Computed values

grain-boundary Al in bcc Mo (Σ5 (001) twist), segregant areal density 1.01 nm^-2
functional: r²SCAN
remark: this method missed its lab check
segregation energy at the most stable site, relative to the most stable site in bulk Mo (negative = bound): -0.29 eV